Computed values

Q: What does PBEsol give for VBaSe3 (P63/mmc) (spins alternating (0001) planes)?
A: The density of states within about 0.2 eV of the Fermi level is 0.933 states/eV per atom, the largest spin moment on one atom is 0.736 μB and the energy relative to the ferromagnetic start is 33.63 meV per V atom.

Q: What does LDA give for NiFeP2Cl2 (Pm) (at 6 GPa)?
A: The density of states within about 0.2 eV of the Fermi level is 0.520 states/eV per atom.

Task: estimate the r2SCAN+D4 result for Al4AsN3 (Cm).
Answer: density of states within about 0.2 eV of the Fermi level 0.025 states/eV per atom

Q: What does r2SCAN+D3(BJ) give for GaAlCu6 (Pmm2)?
A: The density of states within about 0.2 eV of the Fermi level is 0.305 states/eV per atom.

Task: estimate the PBEsol result for Pd3CoSiGe3 (Pm).
Answer: density of states within about 0.2 eV of the Fermi level 0.292 states/eV per atom

Task: estimate the PBEsol result for A15 AlV3.
Answer: density of states within about 0.2 eV of the Fermi level 1.937 states/eV per atom

Task: estimate the PBE result for NiAl (C2/m) (on the lattice of AlCu).
Answer: density of states within about 0.2 eV of the Fermi level 0.445 states/eV per atom and mean Fermi velocity 4.992 10⁵ m/s

Q: What does PBEsol give for LaLi (Pm-3m)?
A: The density of states within about 0.2 eV of the Fermi level is 1.568 states/eV per atom, the mean Fermi velocity is 3.624 10⁵ m/s, the shear modulus (Hill average) is 10.51 GPa, the Young's modulus (Hill average) is 27.24 GPa, the elastic constant C11 is 25.18 GPa and the elastic constant C12 is 20.81 GPa.

Task: estimate the LDA result for CaNi5 (P6/mmm).
Answer: density of states within about 0.2 eV of the Fermi level 1.318 states/eV per atom and largest spin moment on one atom 0.001 μB

Q: What does r2SCAN give for B20 nickel monosilicide (P213)?
A: The density of states within about 0.2 eV of the Fermi level is 0.307 states/eV per atom.

Q: What does PBE+D4 give for Ga2Sb2PAs3 (Cm) (on the lattice of Ga2Al2PAs3)?
A: The density of states within about 0.2 eV of the Fermi level is 0.318 states/eV per atom.

Task: estimate the r2SCAN result for Ni3Fe2Mn (P2/m) (+3% biaxial strain in the (001) plane).
Answer: density of states within about 0.2 eV of the Fermi level 0.579 states/eV per atom, spin polarisation near the Fermi level -51.33 % and largest spin moment on one atom 3.682 μB